Computed values

HSE predicts that the Zn_Si defect in β-carborundum (3C polytype, charge -1, spin 1/2, about C3v symmetry, nucleus: Si with 4 C at 1.88 to 1.89 Å, 3.43 Å from the atom with the most spin, mean of 3 alike) (remark: the isotropic part lacks core polarization) has an isotropic ²⁹Si hyperfine parameter A_iso of 3.29 MHz and a ²⁹Si anisotropic hyperfine parameter b (with A∥ = a + 2b) of -0.30 MHz.
PBEsol on HSE06 geometries predicts that the (Ga_Si–Ni_i) defect complex in elemental silicon-I (charge 0, spin 1/2, about Cs symmetry, nucleus: Si with 4 Si at 2.34 to 2.46 Å and 1 Ni at 2.36 Å, 2.36 Å from the atom with the most spin, mean of 2 alike) (remark: the isotropic part lacks core polarization) has an isotropic ²⁹Si hyperfine parameter A_iso of 4.82 MHz and a ²⁹Si anisotropic hyperfine parameter b (with A∥ = a + 2b) of 0.85 MHz.
PBEsol on HSE06 geometries predicts that the (Al_Si–Al_Si) defect complex in sinoite (disilicon dinitride oxide) (charge 0, spin 1, about C1 symmetry, nucleus: Si with 1 O at 1.61 Å and 3 N at 1.67 to 1.77 Å, 3.38 Å from the atom with the most spin) (remark: the isotropic part lacks core polarization) has an isotropic ²⁹Si hyperfine parameter A_iso of 9.62 MHz and a ²⁹Si anisotropic hyperfine parameter b (with A∥ = a + 2b) of 0.14 MHz.
r2SCAN on HSE06 geometries predicts that the (C_Si–Hf_Si) defect complex in β-trisilicon tetranitride (charge -1, spin 1/2, about Cs symmetry, nucleus: Si with 4 N at 1.73 to 1.74 Å, 2.65 Å from the atom with the most spin, mean of 2 alike) (remark: the isotropic part lacks core polarization) has an isotropic ²⁹Si hyperfine parameter A_iso of -30.1 MHz and a ²⁹Si anisotropic hyperfine parameter b (with A∥ = a + 2b) of -1.96 MHz.
DD-PBE0 on HSE06 geometries predicts that C on O's site next to interstitial K in α-quartz SiO2 (P3221) (charge 0, spin 1/2, about C1 symmetry, nucleus: Si with 3 O at 1.61 to 1.62 Å and 1 C at 1.82 Å, 1.82 Å from the atom with the most spin) (remark: the isotropic part lacks core polarization) has an isotropic ²⁹Si hyperfine parameter A_iso of 48.2 MHz and a ²⁹Si anisotropic hyperfine parameter b (with A∥ = a + 2b) of -1.20 MHz.
DD-PBE0 on HSE06 geometries gives interstitial Mn in zinc-blende SiGe (F-43m) (an ordered alloy, charge 0, spin 3/2, about C3v symmetry, nucleus: Si with 4 Ge at 2.38 to 2.40 Å, 4.64 Å from the atom with the most spin, mean of 3 alike) (remark: the ground state is unsure; the isotropic part lacks core polarization) an isotropic ²⁹Si hyperfine parameter A_iso of -4.49 MHz and a ²⁹Si anisotropic hyperfine parameter b (with A∥ = a + 2b) of -0.40 MHz.
r2SCAN on HSE06 geometries gives the (F_O–N_O) defect complex in HfSiO4 (hafnium orthosilicate) (I4_1/amd) (charge -1, spin 1/2, about Cs symmetry, nucleus: Si with 1 N at 1.63 Å, 2 O at 1.65 Å and 1 Si at 2.64 Å, with the most spin) (remark: this charge is never the stable one; the isotropic part lacks core polarization) an isotropic ²⁹Si hyperfine parameter A_iso of -540 MHz and a ²⁹Si anisotropic hyperfine parameter b (with A∥ = a + 2b) of -45.9 MHz.
r2SCAN on HSE06 geometries gives the (Cl_O–Si_Al) defect complex in corundum (aluminium oxide) (charge -1, spin 1/2, about C1 symmetry, nucleus: Si with 3 O at 1.84 to 2.03 Å, part of the defect and with the most spin) (remark: the isotropic part lacks core polarization) an isotropic ²⁹Si hyperfine parameter A_iso of -886 MHz and a ²⁹Si anisotropic hyperfine parameter b (with A∥ = a + 2b) of -77.9 MHz.